First-principles data

When Be substituting for Al (site 1 of 3) in MoAl5 (P6322) (1 in 40) is calculated with vdW-DF3-opt2, the density of states within about 0.4 eV of the Fermi level is 0.204 states/eV per atom.
We ran HSE06 hybrid DFT on a two-dimensional crystal of CoSb₂O₃Br₂ and found that its electron affinity is 3.37 eV.
We ran HISS on Sc₅GeTe₅ (C2/m) and found that its theoretical band gap is 0.00 eV.
When a two-dimensional crystal of ZrSeHI (R3m) (number of layers: 1) is calculated with HSE12s (remark: doubtful), the ionization potential is 5.06 eV.